Calculated properties

SmYCo4 (space group F-43m), (100) surface | r²SCAN | workfunction: 3.09 eV
orthorhombic RbTl$_3$O$_5$ (rubidium thallium oxide) (space group Pnma, no. 62), (1 0 1) facet | r²SCAN | ionization potential (IP): 4.74 eV
LaSnSbO6 (space group P312) | r²SCAN | volumetric mass density: 6.13 g/cm3 | formation energy with respect to competing phases: -8 meV per atom | cohesive energy per atom: 5.33 eV/atom
monoclinic ordered ZnSnSb$_{0.5}$P$_{1.5}$ (space group C2, no. 5) | r2SCAN+rVV10 | calculated E$_{gap}$: 0.68 eV
trigonal CaGe$_4$O$_9$ (space group P321, no. 150) | G₀W₀@r2SCAN | fast impact-ionisation onset E$_{onset}$ (electrons, G0W0): 12.81 eV | onset energy of fast impact ionization for holes (G0W0): 17.2 eV | G0W0 electron lifetime at 15 eV above the CBM: 2.93 fs | calculated G₀W₀ QP energy gap taken as input to the ionization rates: 6.09 eV
monoclinic K$_5$Sb$_2$P$_2$ (space group C2/m, no. 12) | r²SCAN | elastic shear modulus: 10 GPa | E-modulus: 26 GPa
(0 4 1)-oriented orthorhombic intermetallic ZrBi surface (space group Cmcm, no. 63) | r2SCAN+D4 | surface energy: 0.99 J/m2
orthorhombic InAl$_2$N$_3$ (indium aluminum nitride) (space group Cmc2$_1$, no. 36) | r²SCAN | maximum thickness-mode coupling k_t² for longitudinal bulk acoustic waves: 6.3 % | maximum longitudinal piezoelectric coefficient d$_{33}$: 6.04 pC/N | maximum longitudinal piezoelectric constant e$_{33}$: 1.47 C m⁻² | max. clamped-film piezoelectric constant e31,f: 1.09 C m⁻² | g$_{33}$,max: 55.0 mV m/N | highest thin-film figure of merit for energy harvesting (e31,f²/ε): 11.5 GPa